Task: estimate the SevenNet-l3i5 (machine-learned potential) result for a sheet of NbO2 (space group P63/mmc) (1 layer) (remark: doubtful: it includes the strain energy of another functional's geometry).
Answer: formation energy from the elements -2.16 eV per atom

Q: What does RPBE give for tetragonal ZnMg3S4 (space group P4/mmm) (remark: doubtful: it includes the strain energy of another functional's geometry)?
A: The formation energy from the elements is -1.17 eV per atom.

Task: estimate the r2SCAN+D3(BJ) result for ilmenite-type lithium tantalate.
Answer: formation energy from the elements -2.91 eV per atom
In experiments on LiTaO3 (hexagonal, R3c), the formation enthalpy is -1419.2 kJ/mol (298 K).

Task: estimate the PW91 result for monoclinic In2PAs (space group Cm) (remark: doubtful: it includes the strain energy of another functional's geometry).
Answer: formation energy from the elements -0.24 eV per atom

Q: What does vdW-DF-cx give for RhCo (space group P-6m2) (remark: doubtful: it includes the strain energy of another functional's geometry)?
A: The formation energy from the elements is 0.07 eV per atom.

Q: What does LDA give for monoclinic Bi2Sn2Ni3 (space group C2/m) (remark: doubtful: it includes the strain energy of another functional's geometry)?
A: The formation energy from the elements is -0.01 eV per atom.

Task: estimate the PBE+D3(BJ) result for monoclinic Zr2Cd2P3Cl3 (space group C2/m).
Answer: formation energy from the elements -0.80 eV per atom

Q: What does GGA-PBEsol give for a 2D sheet of Bi3Sb3Se3TeS5?
A: The formation energy from the elements is -0.27 eV per atom.

Q: What does r²SCAN give for tetragonal ZnRuFeGe (space group I4/mmm) (remark: doubtful: it includes the strain energy of another functional's geometry)?
A: The formation energy from the elements is 0.04 eV per atom.

Q: What does GGA-PBE give for trigonal SnC3Si12 (space group P3m1)?
A: The formation energy from the elements is 0.30 eV per atom.

Task: estimate the GGA-PBEsol result for TiN (titanium nitride) (remark: doubtful: it includes the strain energy of another functional's geometry).
Answer: formation energy from the elements -1.90 eV per atom
When TiN (Fm-3m) is measured, the formation enthalpy is -338 kJ/mol (rock-salt (B1), 293 K).

Q: What does GGA-PBE give for CuPt-ordered Ga2PAs (space group R3m)?
A: The formation energy from the elements is -0.38 eV per atom.

Task: estimate the SevenNet-l3i5 (machine-learned potential) result for orthorhombic AlGaNAs (space group Pmc2_1) (remark: doubtful: it relaxed to a cell whose proportions differ from the given one's by over 8%).
Answer: formation energy from the elements -0.41 eV per atom

Q: What does LDA give for Ti3Nb3Al2C4 (space group P3m1)?
A: The formation energy from the elements is -0.76 eV per atom.

Q: What does AM05 give for β-Zn2BaP2 (remark: doubtful: it includes the strain energy of another functional's geometry)?
A: The formation energy from the elements is -0.67 eV per atom.

Task: estimate the GGA-PBE result for orthorhombic chromium monoboride.
Answer: formation energy from the elements -0.52 eV per atom
Measurements on it find a formation enthalpy of -78.9 kJ/mol (orthorhombic, 298 K).

Q: What does SevenNet-l3i5 (machine-learned potential) give for a 2D sheet of rhombohedral GeBi2S2Te2 (space group R3m) (1-layer slab) (remark: doubtful: it includes the strain energy of another functional's geometry)?
A: The formation energy from the elements is -0.23 eV per atom.

Task: estimate the r2SCAN+D3(BJ) result for trigonal KCsGeF6 (space group P3m1) (remark: doubtful: it includes the strain energy of another functional's geometry).
Answer: formation energy from the elements -3.01 eV per atom

Task: estimate the GGA-PBE result for orthorhombic NiTiSi2 (space group Pmn2_1) (remark: doubtful: it includes the strain energy of another functional's geometry).
Answer: formation energy from the elements -0.51 eV per atom

Task: estimate the PET-OMat-S+D3(BJ) (machine-learned potential) result for a 2D sheet of monoclinic GaIn5Se5S (space group Cm) (1-layer slab).
Answer: formation energy from the elements -0.45 eV per atom

Task: estimate the MACE-MPA-0 (machine-learned potential) result for monoclinic Al3GaO6 (space group Cm).
Answer: formation energy from the elements -2.87 eV per atom

Q: What does GGA-PBE give for rhombohedral Ga4InP3As2 (space group R3m)?
A: The formation energy from the elements is -0.32 eV per atom.

Task: estimate the revTPSS result for HfZr3N4 (space group Pm-3m).
Answer: formation energy from the elements -1.86 eV per atom

Task: estimate the SCAN result for wurtzite SiGe (space group P6_3mc) (remark: doubtful: it includes the strain energy of another functional's geometry).
Answer: formation energy from the elements 0.05 eV per atom